Zr2CoNiPd2Ge3 (space group Amm2) by DFT (LDA) → electronic density of states near the Fermi level (within about 0.4 eV) 0.627 states/eV per atom
Co2ZrSi2 (space group No. 139), Mg-on-Co substitution (Mg_{Co}), substitution level 1/10 by DFT (LDA) → electronic density of states near the Fermi level (within about 0.4 eV) 0.609 states/eV per atom
Sn4BiAsP (space group No. 11) by BEEF-vdW → electronic density of states near the Fermi level (within about 0.4 eV) 0.399 states/eV per atom
MgSc4AgZn2 (space group No. 12) by BEEF-vdW → electronic density of states near the Fermi level (within about 0.4 eV) 0.973 states/eV per atom
CrAg3Se4 (space group No. 215), Cd-on-Ag substitution (Cd_{Ag}), dopant: Cd, 8.33% by BEEF-vdW → electronic density of states near the Fermi level (within about 0.4 eV) 0.525 states/eV per atom, spin polarisation near the Fermi level 43.64 %, cell spin magnetic moment 5.393 Bohr magnetons, maximum local spin moment 2.060 Bohr magnetons
Y3Pd2Zn (space group P-3m1), neutral Y vacancy (next to 7 Pd, 6 Y and 1 Zn), 36-atom cell by r²SCAN+SOC → electronic density of states near the Fermi level (within about 0.4 eV) 0.644 states/eV per atom
Ti2GaC MAX phase (space group No. 194), Hf-on-Ti substitution (Hf_{Ti}), substitution level 1/16 by DFT (r2SCAN) → electronic density of states near the Fermi level (within about 0.4 eV) 0.352 states/eV per atom
Pd5SnSe (space group P4/mmm), neutral Pd vacancy (12-fold site), 28-atom cell by WC → electronic density of states near the Fermi level (within about 0.4 eV) 0.587 states/eV per atom
La2PdCuGe2 (space group P-6m2) by hybrid DFT (HSE06) → electronic density of states near the Fermi level (within about 0.4 eV) 0.445 states/eV per atom
PdAu3Al (space group C2/m), neutral Pd-on-Au antisite (next to 4 Al, 8 Au and 1 Pd), 30-atom cell by DFT (LDA) → electronic density of states near the Fermi level (within about 0.4 eV) 0.309 states/eV per atom
CaAg4Al6 (space group No. 187), Cd-on-Ag substitution (Cd_{Ag}) (9-fold site), substitution level 1/12 by vdW-DF-C09 → electronic density of states near the Fermi level (within about 0.4 eV) 0.305 states/eV per atom
MgScPt4Si2 (space group No. 38) by DFT-PBEsol → electronic density of states near the Fermi level (within about 0.4 eV) 0.298 states/eV per atom
Mg2Ga (space group P-62m), Sn substituting for Mg (13-fold site), 1 in 18 by TM (remark: doubtful) → electronic density of states near the Fermi level (within about 0.4 eV) 0.344 states/eV per atom
Ta4MnNb5Ni2 (space group C2/m) by hybrid DFT (HSE06) → electronic density of states near the Fermi level (within about 0.4 eV) 0.683 states/eV per atom, ΔE_mix vs. R-3m Ta2Nb3Ni and R-3m Ta2Mn3Ni -0.322 meV/atom
ordered ScAs0.25P0.25Sb0.5 (space group No. 123) by r²SCAN+SOC → electronic density of states near the Fermi level (within about 0.4 eV) 0.132 states/eV per atom, ΔE_mix vs. P4/mmm Sc2AsSb and P4/mmm Sc2PSb 1.798 meV/atom
Nb4W3 (space group No. 69) by BEEF-vdW → electronic density of states near the Fermi level (within about 0.4 eV) 0.831 states/eV per atom
ordered BaMg2In1.5Ga0.5 (space group No. 21), Sn-on-In substitution (Sn_{In}) (5-fold site), substitution level 1/9 by DFT-PBEsol → electronic density of states near the Fermi level (within about 0.4 eV) 0.591 states/eV per atom
TiNbMo2 (space group P4/mmm), Ag substituting for Mo, 1 in 16 by hybrid DFT (HSE06) → electronic density of states near the Fermi level (within about 0.4 eV) 0.867 states/eV per atom
hexagonal HfB2, Rh-on-Hf substitution (Rh_{Hf}), substitution level 1/8 by HISS → electronic density of states near the Fermi level (within about 0.4 eV) 0.157 states/eV per atom
CaSc2Zn9 (space group C2/m), neutral Zn-on-Sc antisite, 36-atom cell by vdW-DF2 → electronic density of states near the Fermi level (within about 0.4 eV) 0.542 states/eV per atom
TiVMo2N4 (space group No. 156), Mn-on-vanadium substitution (Mn_{V}), substitution level 1/4 by DFT-PBEsol (remark: doubtful: the cells may differ in a second way, such as a distortion that only some of them made, so their differences needn't come from the stated change) → electronic density of states near the Fermi level (within about 0.4 eV) 0.490 states/eV per atom
In3N2As (space group Cm), neutral In vacancy (site 4 of 6), 36-atom cell by r²SCAN+D4 → electronic density of states near the Fermi level (within about 0.4 eV) 0.246 states/eV per atom
Nb4Al2CN (space group No. 164) by DFT (r2SCAN) → electronic density of states near the Fermi level (within about 0.4 eV) 0.340 states/eV per atom
SrPt4B (space group No. 191), Pd-on-Pt substitution (Pd_{Pt}) (6-fold site), substitution level 1/24 by r²SCAN+SOC → electronic density of states near the Fermi level (within about 0.4 eV) 0.478 states/eV per atom